formula, case, method, remark, result
the aqueous cleavage of the Ge-Si bond of GeH(GeH3)2-SiH3 (a cluster model of SiGe) by water, "3 further explicit waters, in pure water, direct path with no adduct", r2SCAN-D4/SMD//B3LYP-D4, this method missed its lab check; ωB97M-V's barriers for Ge and SiGe are far above those from measured etch rates, "Gibbs energy barrier at 25 °C (largest rise from the reactants or any minimum reached first) 205.3 kJ/mol; log10 of the Eyring rate per bond in s⁻¹ (25 °C, in pure water) -23.2"
the aqueous cleavage of the Si-N bond of Si(NH2)2F-NHSiH3 (a cluster model of silicon nitride) by H3PO4 with H3O⁺, "3 further explicit waters, etchant at 1 mol/L, its parts already together, an alternative to the lowest path found, associative path", ωB97M-V/SMD//B3LYP-D4, this method missed its lab check; ωB97M-V's Si-N barriers are far below those from measured etch rates, Gibbs energy barrier at 25 °C (largest rise from the reactants or any minimum reached first) 53.6 kJ/mol
aqueous cleavage of the Si-H bond of Si(OSiH3)(SiH3)(OH)-H (a cluster model of silicon with oxygen) by HF2⁻, "3 additional explicit water molecules, 1 M etchant, associative mechanism", PBE0-D3(BJ)/SMD//B3LYP-D4, this method missed its lab check, "Gibbs energy barrier at 25 °C (largest rise from the reactants or any minimum reached first) 48.7 kJ/mol; log10 of the Eyring rate per bond in s⁻¹ (25 °C, 1 mol/L of etchant) 4.3"
combined attack of HF and H₃O⁺ on a SiF₃-OSi(OH)F₂ cluster representing SiO₂ with Si–O bond rupture in aqueous medium, "3 extra explicit H2O, [preassociated etchant] = 1 M, associative mechanism", LC-ωPBE-D3(BJ)/SMD//B3LYP-D4, this method missed its lab check, "Gibbs energy barrier at 25 °C (largest rise from the reactants or any minimum reached first) 44.7 kJ/mol; log10 of the Eyring rate per bond in s⁻¹ (25 °C, 1 mol/L of preassociated etchant) 5.0"
breaking of the Si-N bond by F⁻(aq) in silicon nitride modeled as the cluster Si(OH)₃-NHSiH₃, "3 additional explicit water molecules, 1 M etchant, associative mechanism", ωB97M-V/SMD//B3LYP-D4, this method missed its lab check; ωB97M-V's Si-N barriers are far below those from measured etch rates, "Gibbs energy barrier at 25 °C (largest rise from the reactants or any minimum reached first) 64.8 kJ/mol; log10 of the Eyring rate per bond in s⁻¹ (25 °C, 1 mol/L of etchant) 1.4; log10 of the second-order Eyring rate constant per bond in L mol⁻¹ s⁻¹ (25 °C, dilute limit) 1.4"
the aqueous cleavage of the Hf-O bond of Hf(OH)3-OAl(OH)2(H2O) (a cluster model of doped or mixed HfO2) by HCl, "3 further explicit waters, etchant at 1 mol/L, its parts already together, a path on which the metal first binds the new group", PBE0-D3(BJ)/SMD//B3LYP-D4, "this method missed its lab check; the metal has fewer neighbors than in many solids, so may react far more easily than its film; the metal may hold too few waters; ωB97M-V's barriers on metals are below measured ones; forms with a further bridge, which can be much lower, were left out", "Gibbs energy barrier at 25 °C (largest rise from the reactants or any minimum reached first) 58.1 kJ/mol; log10 of the Eyring rate per bond in s⁻¹ (25 °C, 1 mol/L of preassociated etchant) 2.6"
oxidation of the Ge–Si bond in the SiGe cluster model GeH₂(SiH₃)-SiH₃ by H₂SO₅ in aqueous solution, "3 extra explicit H2O, preassociated etchant at 1 mol/L, concerted oxidation", LC-ωPBE-D3(BJ)/SMD//B3LYP-D4, this method missed its lab check; ωB97M-V's barriers for Ge and SiGe are far above those from measured etch rates, "Gibbs energy barrier at 25 °C (largest rise from the reactants or any minimum reached first) 147.2 kJ/mol; log10 of the Eyring rate per bond in s⁻¹ (25 °C, 1 mol/L of preassociated etchant) -13.0"
HF-promoted aqueous Si–Cl hydrolysis in SiH₂(SiH₃)–Cl (a model cluster for Si after halogen etching), "3 added explicit waters, c(etchant) = 1 mol/L, direct no-adduct path instead of the lowest path located", DLPNO-CCSD(T)/CBS//B3LYP-D4 plus ωB97M-V/SMD solvation, this method missed its lab check, Gibbs energy barrier at 25 °C (largest rise from the reactants or any minimum reached first) 57.2 kJ/mol
aqueous cleavage of the Si-N bond of Si(OH)3-NH2 (a cluster model of silicon nitride) by water (helped by acetic acid), "3 additional explicit waters, etchant concentration 1 mol/L, associative mechanism, alternative to the lowest-energy path located", LC-ωPBE-D3(BJ)/SMD//B3LYP-D4, this method missed its lab check; ωB97M-V's Si-N barriers are far below those from measured etch rates, Gibbs energy barrier at 25 °C (largest rise from the reactants or any minimum reached first) 20.8 kJ/mol
aqueous cleavage of the In-O bond of In(OH)2(H2O)-OIn(OH)2(H2O) (a cluster model of In2O3) by oxalic acid, "3 extra explicit H2O, [etchant] = 1 M, incoming ligand coordinates to the metal first", PBE0-D3(BJ)/SMD//B3LYP-D4, "this method missed its lab check; rough, as its top isn't a saddle; the metal has fewer neighbors than in many solids, so may react far more easily than its film; the metal may hold too few waters; ωB97M-V's barriers on metals are below measured ones; forms with a further bridge, which can be much lower, were left out", "Gibbs energy barrier at 25 °C (largest rise from the reactants or any minimum reached first) 50.5 kJ/mol; log10 of the Eyring rate per bond in s⁻¹ (25 °C, 1 mol/L of etchant) 4.0"
F⁻ attack on a Ge(SiH₃)(OH)₂-SiH₃ cluster representing SiGe with Ge–Si bond rupture in aqueous medium, "no further explicit waters, etchant at 1 mol/L, associative path", r2SCAN-D4/SMD//B3LYP-D4, "this method missed its lab check; with so few waters the separated reactants lie too high, so the etchant seems too reactive; ωB97M-V's barriers for Ge and SiGe are far above those from measured etch rates", "Gibbs energy barrier at 25 °C (largest rise from the reactants or any minimum reached first) 74.4 kJ/mol; log10 of the Eyring rate per bond in s⁻¹ (25 °C, 1 mol/L of etchant) -0.2"
H₂SO₄-mediated Si–N bond cleavage in the Si(NHSiH₃)₂F-NHSiH₃ cluster model of SiN_x in water, "3 further explicit waters, etchant at 1 mol/L, its parts already together, a second alternative to the lowest path found, associative path", ωB97M-V/SMD//B3LYP-D4, "this method missed its lab check; rough, as a constrained structure stands in for a saddle; ωB97M-V's Si-N barriers are far below those from measured etch rates", Gibbs energy barrier at 25 °C (largest rise from the reactants or any minimum reached first) 41.6 kJ/mol
F⁻-induced Si–Si bond breaking in water at a Si(OH)₂-Si edge position of the H-passivated Si10 cage mimicking Si(100), "3 additional explicit water molecules, 1 M etchant, associative mechanism", ωB97M-V/C-PCM//B3LYP-D4, this method missed its lab check, "Gibbs energy barrier at 25 °C (largest rise from the reactants or any minimum reached first) 32.6 kJ/mol; log10 of the Eyring rate per bond in s⁻¹ (25 °C, 1 mol/L of etchant) 7.1"
the aqueous cleavage of the Ge-H bond of Ge(GeH3)3-H (a cluster model of germanium) by HF2⁻, "3 further explicit waters, etchant at 1 mol/L, direct path with no adduct", PBE0-D3(BJ)/SMD//B3LYP-D4, this method missed its lab check; ωB97M-V's barriers for Ge and SiGe are far above those from measured etch rates, "Gibbs energy barrier at 25 °C (largest rise from the reactants or any minimum reached first) 136.9 kJ/mol; log10 of the Eyring rate per bond in s⁻¹ (25 °C, 1 mol/L of etchant) -11.2"
the aqueous cleavage of the Si-O bond of Si(OSiH3)2(SiH3)-OSiH3 (a cluster model of silicon's native oxide) by water (helped by H3PO4), "3 further explicit waters, etchant at 1 mol/L, direct path with no adduct", LC-ωPBE-D3(BJ)/SMD//B3LYP-D4, this method missed its lab check, "Gibbs energy barrier at 25 °C (largest rise from the reactants or any minimum reached first) 90.3 kJ/mol; log10 of the Eyring rate per bond in s⁻¹ (25 °C, 1 mol/L of etchant) -3.0"
F⁻ attack on a SiHF₂-GeH₃ cluster representing SiGe with Si–Ge bond rupture in aqueous medium, "3 additional explicit waters, etchant concentration 1 mol/L, associative mechanism, alternative to the lowest-energy path located", LC-ωPBE-D3(BJ)/SMD//B3LYP-D4, "this method missed its lab check; rough, as a constrained structure stands in for a saddle; ωB97M-V's barriers for Ge and SiGe are far above those from measured etch rates", Gibbs energy barrier at 25 °C (largest rise from the reactants or any minimum reached first) 66.5 kJ/mol
hydrolytic cleavage of the Si–H bond in Si(OH)F₂-H in liquid water, "associative pathway in pure water, 3 extra explicit H2O", ωB97M-V/C-PCM//B3LYP-D4, this method missed its lab check, "Gibbs energy barrier at 25 °C (largest rise from the reactants or any minimum reached first) 84.6 kJ/mol; log10 of the Eyring rate per bond in s⁻¹ (25 °C, in pure water) -2.0"
the aqueous cleavage of the Si-F bond of Si(SiH3)3-F (a cluster model of silicon after a halogen's etch) by water (helped by NH4⁺), "3 further explicit waters, etchant at 1 mol/L, an alternative to the lowest path found, associative path", LC-ωPBE-D3(BJ)/SMD//B3LYP-D4, this method missed its lab check, Gibbs energy barrier at 25 °C (largest rise from the reactants or any minimum reached first) 76.4 kJ/mol
the aqueous cleavage of the Si-F bond of Si(OH)3-F by NH3, "3 further explicit waters, etchant at 1 mol/L, associative path", PBE0-D3(BJ)/SMD//B3LYP-D4, this method missed its lab check, "Gibbs energy barrier at 25 °C (largest rise from the reactants or any minimum reached first) 69.4 kJ/mol; log10 of the Eyring rate per bond in s⁻¹ (25 °C, 1 mol/L of etchant) 0.6"
NH₃-promoted aqueous-phase hydrolysis of the Al-O linkage in the Al(OH)₂(H₂O)-OAl(OH)₂(H₂O) cluster representing Al₂O₃, "with 3 extra water molecules treated explicitly, 1 mol L⁻¹ etchant, via hydrolysis", ωB97M-V/SMD//B3LYP-D4, "this method missed its lab check; the metal has fewer neighbors than in many solids, so may react far more easily than its film; the metal may hold too few waters; ωB97M-V's barriers on metals are below measured ones; forms with a further bridge, which can be much lower, were left out", "Gibbs energy barrier at 25 °C (largest rise from the reactants or any minimum reached first) 38.3 kJ/mol; log10 of the Eyring rate per bond in s⁻¹ (25 °C, 1 mol/L of etchant) 6.1"
Si-N bond breaking in silicon nitride (modeled by the cluster Si(NH₂)₃-NHSiH₃) by an aqueous etchant of HF plus H₃PO₄, "3 extra explicit H2O, [preassociated etchant] = 1 M, associative mechanism", LC-ωPBE-D3(BJ)/SMD//B3LYP-D4, "this method missed its lab check; probably overstates the barrier, as another protonated group would leave first; ωB97M-V's Si-N barriers are far below those from measured etch rates", "Gibbs energy barrier at 25 °C (largest rise from the reactants or any minimum reached first, even off the path) 100.1 kJ/mol; log10 of the Eyring rate per bond in s⁻¹ (25 °C, 1 mol/L of preassociated etchant) -4.7"
the aqueous cleavage of the Ga-O bond of [Ga(OH)3-OSi(OH)3]⁻ (a cluster model of a silicate of Ga) by water, "3 further explicit waters, in pure water, hydrolysis", ωB97M-V/C-PCM//B3LYP-D4, "this method missed its lab check; the metal has fewer neighbors than in many solids, so may react far more easily than its film; the metal may hold too few waters; ωB97M-V's barriers on metals are below measured ones; forms with a further bridge, which can be much lower, were left out", "Gibbs energy barrier at 25 °C (largest rise from the reactants or any minimum reached first) 77.7 kJ/mol; log10 of the Eyring rate per bond in s⁻¹ (25 °C, in pure water) -0.8"
acidic hydrolysis of Si(NH₂)₂(OH)-OSiH₃ (a SiON cluster model) at the Si-O bond by H₃O⁺ in aqueous solution, "3 additional explicit water molecules, 1 M etchant, associative mechanism", ωB97M-V/C-PCM//B3LYP-D4, "this method missed its lab check; probably overstates the barrier, as another protonated group would leave first", "Gibbs energy barrier at 25 °C (largest rise from the reactants or any minimum reached first) 66.3 kJ/mol; log10 of the Eyring rate per bond in s⁻¹ (25 °C, 1 mol/L of etchant) 1.2"
Si–C bond cleavage in Si(CH₂SiH₃)₂(OH)-CH₂SiH₃ (SiC or SiCO cluster model) via acid hydrolysis with H₃O⁺ in water, "explicit solvation by 3 extra waters, 1 molar etchant, dissociative channel", PBE0-D3(BJ)/SMD//B3LYP-D4, "this method missed its lab check; probably too high, as the hydronium must stay beside the bond", "Gibbs energy barrier at 25 °C (largest rise from the reactants or any minimum reached first) 148.9 kJ/mol; log10 of the Eyring rate per bond in s⁻¹ (25 °C, 1 mol/L of etchant) -13.3"